First-principles data

Crystal, Space group, Method, Reflectance at a wavelength of 450 nm [%], Reflectance at a wavelength of 550 nm [%], Reflectance at a wavelength of 633 nm [%], Reflectance at a wavelength of 650 nm [%]
rhombohedral NiAl, "R-3, no. 148", DFT-r2SCAN, 47, 46, 48, 50
rhombohedral InSnTe2, "R-3m, no. 166", r²SCAN+rVV10, 61, 68, 64, 62
Sc4RuIr2Sn, R-3m, DFT-r2SCAN, 40, 42, 51, 52
orthorhombic Mg3RhBi, "Pmma, no. 51", DFT-r2SCAN, 54, 51, 54, 55
orthorhombic Pd8Zn2In, "Immm, no. 71", DFT-r2SCAN, 58, 60, 60, 60
Ba3Ag2As4, C2/m, r²SCAN+rVV10, 38, 36, 36, 36
rock salt ScAs, "Fm-3m, no. 225", DFT-r2SCAN, 41, 42, 43, 43
tetragonal LaPtPO, "P4/nmm, no. 129", DFT-r2SCAN, 40, 25, 12, 14
orthorhombic BaCuBi3, "Pmn2_1, no. 31", r²SCAN+rVV10, 51, 56, 60, 60
rhombohedral NbTe2, "R3m, no. 160", r²SCAN+rVV10, 36, 40, 37, 37
Ca2RhCuSn4, Amm2, DFT-r2SCAN, 50, 50, 49, 49
cubic TiV2Ir, "F-43m, no. 216", DFT-r2SCAN, 60, 58, 62, 62
hexagonal Hf4SiC2Sb, "P-6m2, no. 187", DFT-r2SCAN, 50, 49, 52, 53
tetragonal Hf8Pd3In, "P4/mmm, no. 123", DFT-r2SCAN, 53, 54, 59, 59
trigonal FeRh2, "P-3m1, no. 164", DFT-r2SCAN, 73, 70, 73, 73
cubic TmBe13, "Fm-3c, no. 226", DFT-r2SCAN, 44, 49, 48, 48
orthorhombic Tl3SbO7, "Cmcm, no. 63", DFT-r2SCAN, 19, 20, 20, 20
monoclinic Ta5NbC6, "C2/m, no. 12", DFT-r2SCAN, 31, 56, 65, 67
Rh2Cu2Zn3, R-3m, DFT-r2SCAN, 52, 57, 57, 57
orthorhombic MgAuZn4, "Cmcm, no. 63", DFT-r2SCAN, 80, 77, 79, 79
hexagonal Ca5Ag3, "P6_3/mcm, no. 193", DFT-r2SCAN, 70, 78, 81, 80
cubic LiPdCd2, "Fm-3m, no. 225", DFT-r2SCAN, 42, 84, 90, 90
NbRuGa, P-62m, DFT-r2SCAN, 56, 59, 60, 60
Mn2WAl, P4/mmm, DFT-r2SCAN, 55, 57, 62, 63
tetragonal La2MgNi4Sb3, "P-4m2, no. 115", DFT-r2SCAN, 39, 47, 45, 44
Ba3Pt2Ga4, C2/m, DFT-r2SCAN, 43, 49, 53, 54
CaPd2SiAs, I4mm, DFT-r2SCAN, 41, 44, 52, 52
orthorhombic Ti2AuC, "Cmcm, no. 63", DFT-r2SCAN, 46, 50, 54, 53
SrMo6Te8, R-3, r²SCAN+rVV10, 44, 42, 41, 40
tetragonal Mg2IrIn, "P4/mmm, no. 123", DFT-r2SCAN, 57, 66, 68, 68
tetragonal PdCuIn4, "I422, no. 97", DFT-r2SCAN, 69, 69, 69, 70
trigonal Ba2RhSn6, "P-3m1, no. 164", DFT-r2SCAN, 53, 58, 57, 57